α-Si3N4, B_N, 2a site, CN = 3 (Si), d_avg = 1.73 Å / DD-RSH-CAM (remark: the carriers may be the host's own; a charge may not be stable) / most positive thermodynamically stable charge state 2 e
rhombohedral MoS2, Ru_i / r2SCAN+rVV10 with HSE06 band edges (remark: a lower state may be missing) / most positive thermodynamically stable charge state 2 e
2H-WS2, Nb_W / DD-RSH-CAM (remark: this method missed its lab check) / most positive thermodynamically stable charge state 0.00 e / lowest stable charge state -1 e
hexagonal La2O3 [No. 164], Ag_La / r2SCAN with HSE06 band edges (remark: a further charge may be stable) / most positive thermodynamically stable charge state 2 e / lowest stable charge state -4 e
cubic AlSb, As_Al / DD-RSH-CAM (remark: a charge may not be stable; a further charge may be stable) / most positive thermodynamically stable charge state 2 e / lowest stable charge state -2 e
MgO [Fm-3m], K on Mg's site / DD-RSH-CAM (remark: a further charge may be stable; this method missed its lab check) / most positive thermodynamically stable charge state 0.00 e / lowest stable charge state -1 e
GeSi3 [P-4m2], Cu on Ge's site, an ordered alloy / r2SCAN with HSE06 band edges (remark: this method missed its lab check) / most positive thermodynamically stable charge state 0.00 e
diamond cubic Si [No. 227], Te_Si / DD-RSH-CAM (remark: a further charge may be stable) / most positive thermodynamically stable charge state 2 e / lowest stable charge state 0.00 e
2H-MoSe2, As_Se / HSE (remark: not checked against measurements) / most positive thermodynamically stable charge state 0.00 e / lowest stable charge state -1 e
ferroelectric LiNbO3, In_Nb / DD-RSH-CAM (remark: the carriers may be the host's own; a charge may not be stable; a further charge may be stable) / most positive thermodynamically stable charge state 4 e
cubic Y2O3, Ag_Y, 8a site, CN = 6 (O), d_avg = 2.28 Å / HSE / most positive thermodynamically stable charge state 2 e / lowest stable charge state -2 e
monoclinic As2Se3 [No. 14], Cl_Se, 4e site, 2-fold As coordination, ⟨d⟩ = 2.41 Å / r2SCAN+rVV10 with HSE06 band edges (remark: this method missed its lab check) / most positive thermodynamically stable charge state 1 e / lowest stable charge state -1 e
2H-AlN, Sc_Al / r2SCAN with HSE06 band edges / most positive thermodynamically stable charge state 1 e / lowest stable charge state 0.00 e
tetragonal HfO2, Mg_Hf / DD-RSH-CAM / most positive thermodynamically stable charge state 2 e / lowest stable charge state -2 e
CuAu-ordered Ga0.5Al0.5As, Pb_Ga, chemically ordered alloy / HSE (remark: this method missed its lab check) / most positive thermodynamically stable charge state 1 e / lowest stable charge state -1 e
gamma-InSe, H_i / DD-RSH-CAM (remark: a lower state may be missing; this method missed its lab check) / most positive thermodynamically stable charge state 1 e / lowest stable charge state -1 e